Calculated properties

With DFT (r2SCAN), we obtain for tetragonal MgZnSe2 (I-42d) a volume of 24.4 Å³ per atom.
With DFT (r2SCAN), we obtain for the point defect Bi_Ti in B11 TiAg (P4/nmm) (site fraction 1/16) a density of states within about 0.4 eV of the Fermi level of 0.574 states/eV per atom.
With hybrid DFT (HSE06), we obtain for Cr2MoVN4 (P-6m2) (remark: doubtful: it includes the strain energy of another functional's geometry) an energy of formation of -0.42 eV per atom.
Calculations on Rb2K2HgP2 (R-3m) with r2SCAN+rVV10 yield a theoretical widest gap near the Fermi level of 1.091 eV and a theoretical gap between filled and empty levels of 1.091 eV.
Calculations on monoclinic TlZnCl3(001) (C2/m) (19.4 Å slab) with DFT-PBEsol yield an electron affinity of 2.99 eV.
With QSGW, we obtain for rhombohedral NaAl2TaO6 (R-3) a theoretical band gap of 8.01 eV.
With MACE-MPA-0 (machine-learned potential), we obtain for the point defect Si_Al (site 8 of 15) in orthorhombic Co4Al13 (Pnnm) (site fraction 1/78) a substitution energy of 0.43 eV.
Calculations on the (100) surface of Gd2CuO4 (I4/mmm) (7.7 Å film) with DFT-PBEsol yield a theoretical band gap of 0.00 eV. Measurements on bulk Gd2CuO4 (I4/mmm) find an optical gap of 1.36 eV.
Calculations on the point defect Ta_Rh in tetragonal Ti2Rh (I4/mmm) (site fraction 1/9) with DFT (r2SCAN) yield a substitution energy of 2.84 eV.
Calculations on the point defect Ba_Sr in rhombohedral Sr2CaAl9 (R-3m) (site fraction 1/8) with DFT (r2SCAN) yield a lattice constant a of 5.760 Å, a lattice constant c of 27.13 Å, a mean distance from the doped site to its 16 nearest neighbours of 3.470 Å and a change in volume per atom of 0.668 %.
With AM05, we obtain for the point defect Ge_Ti in tetragonal SrTiO3 (I4/mcm) (site fraction 1/8) (remark: doubtful: it includes the strain energy of another functional's geometry) a substitution energy of 4.92 eV.
Calculations on orthorhombic H2HgNCl (Pmma) with MACE-MPA-0+D3(BJ) (machine-learned potential) yield a volume of 15.7 Å³ per atom.
Calculations on A15 Nb3Sn with MS-B86bl yield a density of states within about 0.4 eV of the Fermi level of 1.113 states/eV per atom.
Calculations on monoclinic PbCdOCl2(010) (P21/c) (12.0 Å slab) with BEEF-vdW yield a theoretical smallest direct gap of 3.514 eV.
With DFT (r2SCAN), we obtain for orthorhombic Ti3Ir(010) (Immm) (8.8 Å slab) a work function of 4.41 eV.
Calculations on monoclinic Ge8Se5S3 (Cm) with hybrid DFT (HSE06) yield a theoretical band gap of 0.74 eV.
Calculations on the neutral point defect Si_Rh in tetragonal LaRhSiN (P4/nmm) (32 atoms per supercell) with DFT (r2SCAN) yield a density of states within about 0.4 eV of the Fermi level of 0.334 states/eV per atom.
With DFT (LDA), we obtain for NbSn2PtTe2Se6 (P-1) (remark: doubtful: it includes the strain energy of another functional's geometry) an energy of mixing from NbSn2PtTe8 and NbSn2PtSe8 in the P2/m structure of 7.500 meV/atom.
Calculations on Cs2AgIrCl6 (Fm-3m) with PET-OMat-S (machine-learned potential) yield an energy of formation of -1.26 eV per atom.
Calculations on tetragonal MnFe5Ni4 (P4mm) with DFT-PBEsol yield a transverse speed of sound in a polycrystal of 3.132 km/s and an elastic Debye temperature of 472.6 K.
Calculations on tetragonal CsNaPo(100) (P4/nmm) (13.4 Å slab) with DFT (r2SCAN) yield an electron affinity of 2.06 eV.
With DFT (r2SCAN), we obtain for a neutral H interstitial in MgZn6O7 (R3m) (42-atom cell) (remark: doubtful) a theoretical widest gap near the Fermi level of 0.948 eV.
With MACE-MPA-0 (machine-learned potential), we obtain for the point defect Cu_Au (site 2 of 2) in monoclinic Au (C2/m) (site fraction 1/27) a substitution energy of 0.00 eV.
With DFT (LDA), we obtain for the point defect Si_Al (next to 7 Ag and 5 Al) in monoclinic Ag5Al7 (P2/m) (site fraction 1/14) a density of states within about 0.4 eV of the Fermi level of 0.321 states/eV per atom.